{"formula": "SrGa2", "sg": "P6/mmm", "case": "-4.5% uniaxial strain along [1-100]", "xc": "rev-vdW-DF2", "remark": "without LO-TO splitting", "ω_max(Γ) [cm^-1]": 245}